Calculated properties

* Sm₇VO₄Se₈ (#55): r2SCAN total magnetization excluding 4f moments 2 μB per formula unit, magnetization μ₀M without 4f moments 0.053 T
* Pt2Ge3 (R-3c): r2SCAN formation energy from the elements -0.31 eV/atom